CaGeSe₂ (Pmn2₁, #31) by r²SCAN+rVV10 => cv at 298 K 0.354 J/(g K)
InGa3O6 (Cm) by r²SCAN => cv at 298 K 0.447 J/(g K)
Gd3CdAlS7 (P63) by r²SCAN => cv at 298 K 0.327 J/(g K)
MnTi(BO3)2 (R-3) by r²SCAN+U => cv at 298 K 0.710 J/(g K)